Calculated properties

Compound & Symmetry & Functional & Energy of formation [eV/atom] \\
\hline
Zn2NiTi3 & P4/mmm, tetragonal & r²SCAN & -0.27 \\
Y4MgNi & F-43m & r²SCAN & -0.18 \\
AgNaPo & P4/nmm, tetragonal & r²SCAN+rVV10 & -0.49 \\
Ni2P5O16 & P2/c & r²SCAN+U & -1.97 \\
Nb10Ge6B & P-31m & r²SCAN & -0.62 \\
BaMg9Ag3 & C2/m & r²SCAN & -0.12 \\
Tl2UI4Br2 & C2/m & r²SCAN+U & -1.09 \\
Pt6Co5Cr & Immm, orthorhombic & r²SCAN & -0.18 \\
CuIr3La2Ge4 & P-4m2, tetragonal & r²SCAN & -0.76 \\
Zn4CoY5 & P4/mmm, tetragonal & r²SCAN & -0.34 \\
PtNi4Sc & F-43m, cubic & r²SCAN & -0.44 \\
SrNb2O3(PO4)2 & R-3m & r²SCAN & -2.82 \\